DFT results

Hf$_{3}$ZrRh$_{2}$ (P4mm), point defect $\mathrm{W_{Zr}}$, 1 in 4 by DFT (r2SCAN) => energy of substitution 1.2 eV
Ba2IrO4 (I4/mmm), Lu substituting for Ba, 1 in 10 by DFT-PBEsol => energy of substitution -0.9 eV
TiNb$_{2}$CN$_{2}$ (110) surface (I4/mmm), 6.5 Å film by rev-vdW-DF2 => E$_{vac}$ − E$_{F}$ 3.5 eV
SnGeSi$_{6}$ (Amm2), point defect $\mathrm{Ge_{Si}}^{0}$ (next to 2 Ge and 2 Si), 64-atom cell, from the pure elements by DFT (r2SCAN) => formation energy E$_{f}$ -0.1 eV
Mg$_{3}$RhPd$_{2}$Ga$_{3}$ (P-62m) by MS0 => D(E) averaged from about 0.4 eV below to about 0.4 eV above E$_{F}$ 0.378 states/eV per atom
Ba$_{2}$SrCaSeS$_{3}$ (Pm) by hybrid DFT (HSE06) => V/N 30 Å3/atom
baddeleyite-type hafnia, point defect $\mathrm{As_{O}}$ (3-fold site), 1 in 16 by DFT-PBEsol => total magnetic moment per cell 1 μ_B, max. atomic spin moment m$_{s}$ 0.376 μ_B
Fe$_{3}$RhCo$_{2}$ (P4/mmm), point defect $\mathrm{V_{Rh}}^{0}$, 24-atom cell, from the pure elements by PET-OMat-S (machine-learned potential) => formation energy E$_{f}$ 1.7 eV